Computed values

Compound & Symmetry & Case & Method & Result \\
\hline
ScAlF6 & Fm-3m & - & DFT-PBEsol & mean electronic relative permittivity 2.093; long-wavelength refractive index (mean over directions) 1.447; birefringence (extraordinary less ordinary index) 0.000; lowest optical phonon at the zone centre (negative if imaginary) -56.74 cm⁻¹ \\
rhombohedral ordered Ga$_{0.5}$Al$_{0.5}$BN$_2$ & No. 160 & +1% biaxial strain parallel to (0001) & rev-vdW-DF2 & calculated smallest direct gap 3.654 eV \\